Simulation summary

| Compound | Symmetry | Case | Method | γ_surf [J/m²] |
|---|---|---|---|---|
| D019 lanthanum trialuminide (0001) surface | - | LaAl3-terminated, with LaAl3 beneath | r2SCAN meta-GGA | 1.26 |
| GdNiP | P63/mmc | (0001) surface, ending in half a plane of Gd over NiP, pattern: 2 of 2 that end so | r2SCAN meta-GGA | 1.85 |
| monoclinic SrAgBiSe3 (0 0 1) surface | P21/m, No. 11 | Se-terminated, with BiSe beneath | r²SCAN+rVV10 | 0.48 |
| monoclinic Ti2Te3 (1 0 -1) surface | P21/m, No. 11 | Te-terminated, with Te and TiTe beneath | r²SCAN+rVV10 | 0.30 |
| hexagonal MoRu3 (10-11) surface | P63/mmc, No. 194 | MoRu-terminated, with 2 Ru beneath | r2SCAN meta-GGA | 3.07 |
| orthorhombic SrLaZn10 (0 0 1) surface | Pmmm, No. 47 | terminated by a half layer of SrZn, with Zn beneath | r2SCAN meta-GGA | 1.00 |
| NdAuSb | P63/mmc | (10-14) surface, ending in Au over Sb | r2SCAN meta-GGA | 0.79 |
| monoclinic Cu2TeS3 (0 1 0) surface | Cc, No. 9 | CuS-terminated, with S beneath | r2SCAN meta-GGA | 0.26 |